DFT results

revTPSS gives rhombohedral Hf5O4N (space group R-3m) a density of states within about 0.2 eV of the Fermi energy of 0.366 states/eV per atom.
PW91 predicts that orthorhombic MgAg2 (space group Cmcm) (under 4 GPa pressure) has a density of states within about 0.2 eV of the Fermi energy of 0.314 states/eV per atom.
vdW-DF2 predicts that PdAg3Sn4 (space group P2/m) has a density of states within about 0.2 eV of the Fermi energy of 0.472 states/eV per atom.
r2SCAN predicts that Fe5Co3Pt2 (space group P4/mmm) has a density of states within about 0.2 eV of the Fermi energy of 0.479 states/eV per atom, a spin polarisation in the vicinity of the Fermi level of -46.74 % and a largest local spin magnetic moment μ_spin of 3.319 μ_B.
LDA gives InGaAsSb (space group R3m) a density of states within about 0.2 eV of the Fermi energy of 0.111 states/eV per atom.
r2SCAN gives hexagonal BaSb2 (space group P6/mmm) a density of states within about 0.2 eV of the Fermi energy of 0.559 states/eV per atom and a ⟨v_F⟩ of 4.558 10⁵ m/s.
PBEsol predicts that SrBaPb2S6 (space group I-42m) (at 3 GPa) (remark: doubtful) has a density of states within about 0.2 eV of the Fermi energy of 0.097 states/eV per atom.
r2SCAN predicts that alpha-ZrSi (space group Pnma) has a density of states within about 0.2 eV of the Fermi energy of 0.237 states/eV per atom, a polycrystalline shear modulus in the Voigt-Reuss-Hill approximation of 99.16 GPa, an E_VRH of 243.5 GPa, a Hill-averaged Poisson ratio of 0.228, a longitudinal wave velocity of the polycrystalline aggregate of 7.082 km/s and a S-wave velocity of the polycrystalline material of 4.204 km/s.